Simulation summary

With r2SCAN meta-GGA, we obtain for monoclinic Zr6CN5 (space group P2/m, No. 10) (under uniaxial strain of +2.4% in the [100] direction) a lattice constant a of 5.789 Å, a unit cell dimension b of 3.244 Å, a c-axis lattice parameter of 7.920 Å, a theoretical density of 7.028 g cm⁻³, an average nearest-neighbor distance of 2.296 Å and a shortest N nearest-neighbour distance of 2.284 Å.
With DFT (PBE), we obtain for monoclinic CdIn2Se2Te2 (space group C2, No. 5) (remark: without LO-TO splitting) a highest optical phonon frequency at Γ of 188 cm⁻¹.